Calculations on the cleavage of the Si–Sn bond by aqueous F⁻ in the SiH2(OH)-SnH3 cluster model of SiGeSn (3 additional explicit water molecules, 1 M etchant, direct pathway without adduct formation) with B3LYP-D4/C-PCM (remark: this method missed its lab check; a lower path may exist) yield a Gibbs energy rise at 25 °C (between the two points that set ωB97M-V's barrier) of 57.3 kJ/mol.
Calculations on the aqueous cleavage of the Si-F bond of Si(OSiH3)3-F (a cluster model of fluorinated SiO2) by water (associative route in pure H₂O, 3 explicit waters in addition to the reactants) with B3LYP-D4/C-PCM (remark: this method missed its lab check) yield a Gibbs energy rise at 25 °C (between the two points that set ωB97M-V's barrier) of 76.1 kJ/mol.